## the reaction IrO* → Ir* + O* on Ir(111)
rev-vdW-DF2 results
remark: this method missed its lab check; a much lower path may exist
activation energy (E_a) relative to the adsorbed reactant state: 1.73 eV

## the reaction Al(CH3)2* → Al(CH3)* + CH3* on Al/Rh-terminated RhAl(110)
rev-vdW-DF2 results
remark: this method puts whole depositions too far uphill
ΔE of reaction with adsorbates at infinite separation: -0.30 eV

## HZO [Pc, no. 7], Sb_Hf defect, polar orthorhombic phase, Hf and Zr in alternate (001) planes, charge -2, spin 1/2, about C1 symmetry, nucleus: Zr with 7 O at 2.08 to 2.29 Å, 3.33 Å from the atom with the most spin
DD-PBE0 on HSE06 geometries results
remark: not checked against measurements; this charge is never the stable one; a lower, rearranged state exists
quadrupole interaction constant eQV_zz/h for zirconium-91: 23.6 MHz

## free-standing (101) slab of tetragonal (P42/nmc) ZrO2 with 6 cation layers, indexed on a 3.6 × 3.6 × 5.2 Å cell, bare, doped with 1 Si for Zr per 45 Å² cell, dopants in the outermost cation layer
r2SCAN+rVV10 results
remark: this method missed its lab check
Si segregation energy relative to the slab centre (negative if favourable): -0.120 eV per Si

## aqueous cleavage of the Si-O bond of SiH(OSiH3)2-OSiH3 (a cluster model of hydrogen silsesquioxane) by water (helped by H3PO4), 1 M etchant, 3 more waters treated explicitly, associative channel
r2SCAN-D4/SMD//B3LYP-D4 results
remark: this method missed its lab check; the change with temperature is unreliable
log10 k (Eyring, per bond, k in s⁻¹, 80 °C, 1 M etchant): 0.8
log10 k (Eyring, per bond, k in s⁻¹, 160 °C, 1 M etchant): 1.0

## the Σ9 (5 5 11)/(1 1 13)[1-10] asymmetric tilt grain boundary in fcc Al
DFT-r2SCAN results
remark: not checked against measurements; may depend on the cell's size
separation work with plain, relaxed crystal surfaces as the final state: 1.66 J/m2

## amorphous SiO2 with 4.1 OH per nm², C atom (in C12H33HfN4; bonded to 3 H and C; C-C 1.52 Å) of reacted Hf(NEtMe)4 (turned into C12H33HfN4 (with H from the slab, on O)), coverage 0.69 per nm²
r2SCAN+rVV10 results
remark: one small patch, and a learned potential made the glass; the surface is metastable, as it has a lower form; other products may be lower
length of the C–H bond: 1.09 Å
vertical position with respect to the top non-H surface atom prior to adsorption: 0.3 Å

## tetragonal P42/nmc phase of HfO2 with W substituting on 6.25% of the cation sublattice, charge-balanced by vacancies on 3.12% of the cation sites, cell and ions relaxed to zero stress, single Hf29W2O64 SQS cell
DFT-PBEsol results
remark: not checked against measurements; the tetragonal cell is distorted, and is tetragonal only on average
shortest lattice parameter of the pseudocubic cell: 5.053 Å
median of the three pseudocubic lattice parameters: 5.066 Å
longest pseudocubic axis: 5.206 Å

## gaseous PEt, name: ethylphosphorus
CCSD(T)//ωB97X-D3(BJ) results
remark: not checked against measurements
ionization energy without geometry relaxation: 8.92 eV
adiabatic ionisation potential (AIP): 8.20 eV
EA_vert: 0.66 eV
adiabatic electron affinity E_ea: 0.74 eV
anion vertical electron detachment energy (VEDE): 0.73 eV

## reduced-density amorphous InGaZnO4 (ρ = 4.75 g cm⁻³), O atom (bonded to 1 In, 1 Ga and 1 Zn; 3.60 Å from the defect) at interstitial H (charge +1; as a hydroxyl; nearest metals Ga at 2.4 Å, Zn at 2.5 Å, Zn at 2.7 Å, Zn at 2.7 Å and Zn at 3.2 Å)
HSE06 on r2SCAN geometries results
remark: such values missed their lab check; a learned potential made the glass
nuclear quadrupole coupling constant C_Q of ¹⁷O: 4.37 MHz

## reaction Ru(Me-amd)2* → Ru(Me-amd)* + Me-amd* on Al-terminated RuAl(100), Me-amd: N,N'-dimethylacetamidinate
optB88-vdW//rev-vdW-DF2 results
remark: the same calculation in rev-vdW-DF2 missed its lab check; the saddle has no imaginary mode on a rigid slab; the saddle is mainly another motion than the bond's breaking
activation energy (E_a) relative to the adsorbed reactant state: 1.24 eV

## the Al vacancy on Al/Cu-terminated D513 Cu2Al3(11-20), ideal cut
DFT-r2SCAN results
remark: this method missed its lab check on pure metals' adatoms; this ideal face wouldn't be stable in equilibrium
E_m∥, migration barrier in the [001] direction: 0.85 eV
Q_∥ (E_f + E_m) for diffusion parallel to [001], stoichiometric crystal at 300 °C: 1.70 eV
energy barrier to migration at right angles to [001]: 1.03 eV
sum of formation and migration energies for diffusion across [001], stoichiometric composition at 300 °C: 1.87 eV

## gaseous AsH2Br, name: bromoarsine
binary-encounter-Bethe (BEB) theory on Hartree-Fock orbitals with an ωB97M-V threshold results
remark: not checked against measurements
electron-impact ionisation rate coefficient for Maxwellian electrons at kT = 2 eV: 3e-16 m³/s
electron-impact ionisation rate coefficient for Maxwellian electrons at kT = 3 eV: 2.4e-15 m³/s
electron-impact ionisation rate coefficient for Maxwellian electrons at kT = 5 eV: 1.5e-14 m³/s
electron-impact ionisation rate coefficient for Maxwellian electrons at kT = 10 eV: 7.2e-14 m³/s

## amorphous In-Zn-O with In:Zn = 1:5, Zn atom (bonded to 4 O; 3.97 Å from the defect) at interstitial H (charge -1; as a hydroxyl; nearest metals Zn at 2.4 Å, Zn at 2.5 Å, Zn at 2.5 Å, Zn at 2.5 Å and Zn at 2.6 Å)
DFT-r2SCAN results
remark: not checked against measurements; a learned potential made the glass; it may ionize in a larger cell; metals trap two of the electrons, and in HSE06 such forms are almost never as stable as charge +1; without the cell's charged background, about 0.2 eV higher per unit of positive charge; with the core hole its sign may differ
ΔE_B(Zn 1s, initial state) with respect to the pristine-film Zn average: 0.21 eV
Zn 1s binding energy shift in the initial-state approximation, relative to the same atom without the defect: -0.01 eV

## L12 ScGa3, (110)-oriented single crystal, current direction [001], completely diffuse boundary scattering at the surfaces
r2SCAN + a Boltzmann size-effect model results
remark: not checked against measurements; its bulk resistivity comes from a calculation that missed its lab check
thin-film resistivity at 295 K and 5 nm thickness: 23.1 μΩ-cm
thin-film resistivity at 295 K and 10 nm thickness: 17.8 μΩ-cm
thin-film resistivity at 295 K and 20 nm thickness: 15.0 μΩ-cm

## the aqueous cleavage of the Si-O bond of Si(OH)F2-OSiH3 (a cluster model of SiO2) by HF, 3 further explicit waters, etchant at 1 mol/L, associative path
ωB97M-V/SMD//B3LYP-D4 results
remark: this method missed its lab check; the change with temperature is unreliable
effective activation Gibbs energy at 80 °C (maximum rise above the lowest preceding minimum, reactants included): 45.2 kJ mol⁻¹
log10 k (Eyring, per bond, k in s⁻¹, 80 °C, 1 M etchant): 6.2

## hydroxylated m-HfO2(-111) slab with 2.3 singly coordinated and 2.3 bridge-bonded OH groups per nm² of surface, N atom (in C3H9HfNO; bonded to 2 C and Hf) of the adsorbed product of the step (O)2Hf(NEtMe)2* + H2O → (O)2Hf(NEtMe)(OH)* + HNEtMe (earlier: Hf(NEtMe)4 binds at O-H and loses NEtMe as HNEtMe, then the grafted group loses NEtMe as HNEtMe to another O-H), surface coverage 0.76 nm⁻²
r2SCAN on r2SCAN+rVV10 geometries results
remark: the product may have lower forms
Bader charge on N in the ground state: -1.30 e
final-state partial charge on N from Bader analysis, including the charge of the core hole: -1.20 e
number of electrons gained by the adsorbate on core-hole formation from Bader analysis, which overestimates the charge transfer: 0.22

## CH3(ads) layer on TaN(10-11) (ε phase, N-term.), cell cross-section 1.12 nm^2
RPBE//rev-vdW-DF2 results
remark: not checked against measurements
coverage-averaged adsorption energy at 0.9/nm², per adsorbate, negative when stable: -2.31 eV
coverage-averaged adsorption energy at 3.6/nm², per adsorbate, negative when stable: -2.29 eV
coverage-averaged adsorption energy at 5.4/nm², per adsorbate, negative when stable: -2.06 eV
coverage-averaged adsorption energy at 7.1/nm², per adsorbate, negative when stable: -1.88 eV
coverage-averaged adsorption energy at 8.9/nm², per adsorbate, negative when stable: -1.58 eV
coverage-averaged adsorption energy at 10.7/nm², per adsorbate, negative when stable: -1.33 eV

## CF2ICF2⁺ + I dissociation channel of the isolated, rearranged CF2ICF2I⁺ ion, parent molecule: tetrafluoro-1,2-diiodoethane
ωB97M-V//ωB97X-D3(BJ) results
remark: not checked against measurements
ΔE of dissociation at 0 K: 1.04 eV

## bare W(110), F atom (in F5W; bonded to W, and to W of the surface; one of 4 alike) of the adsorbed product of the step WF6 → WF5* + F*, coverage 0.88 per nm²
r2SCAN+rVV10 results
remark: the product may have lower forms
length of the F–W bond: 1.98 Å
F–W(surf) bond length: 2.20 Å
vertical position with respect to the top non-H surface atom prior to adsorption: 2.2 Å

## (2×2)-O/Ru(0001) (0.25 ML, hcp hollow), O atom (bonded to C, and to Ru of the surface) of intact adsorbed tBuCOOH, surface coverage 0.99 nm⁻²
r2SCAN+rVV10 results
length of the O–C bond: 1.24 Å
O–Ru(surf) bond length: 2.11 Å
vertical position with respect to the top non-H surface atom prior to adsorption: 0.9 Å

## amorphous In-Ga-O with In:Ga = 3:1, O atom (bonded to 4 In at 2.08 to 2.35 Å), quenched structure 3, no defects
DFT-r2SCAN results
remark: such values missed their lab check; a learned potential made the glass
nuclear quadrupole coupling constant C_Q of ¹⁷O: 4.12 MHz
quadrupolar asymmetry parameter η_Q: 0.46

## the aqueous conversion of [Ru(C4H4O5)(H2O)4]⁺ (octahedral, doublet, ligand bound by 1 alcohol O and 1 carboxyl O, protonated at carboxyl O) to [Ru(C4H4O5)(H2O)3]⁺ (octahedral, doublet, ligand bound by 1 alcohol O and 2 carboxyl O, protonated at carboxyl O), balanced by liquid water; ligand, in any protonation state: L-malate
ωB97M-V/SMD//B3LYP-D4 with no outer waters results
remark: not checked against measurements
standard Gibbs free energy change at 25 °C: -0.2 kJ mol⁻¹

## non-crystalline In–Ga–Zn oxide with [In]:[Ga]:[Zn] = 4:2:3, O atom (bonded to 4 In; 3.86 Å from the defect) at an O vacancy (charge +2; the missing O was bonded to 2 In and 1 Zn; nearest metals Zn at 2.0 Å, In at 2.4 Å, In at 2.6 Å, In at 3.1 Å and Zn at 3.1 Å)
HSE06 on r2SCAN geometries results
remark: such values missed their lab check; a learned potential made the glass
nuclear quadrupole coupling constant C_Q of ¹⁷O: -2.92 MHz